Simulation summary

[r²SCAN] Rh2CrGa (I4/mmm, No. 139): shear modulus = 90.2 GPa, E = 236 GPa, Poisson ratio = 0.31, density ρ = 10 g cm⁻³, K = 207 GPa, universal elastic anisotropy (AU) = 1.8
[r²SCAN+rVV10] Sr8Bi3AsI4 (R-3m, No. 166): volume = 39.1 Å^3/atom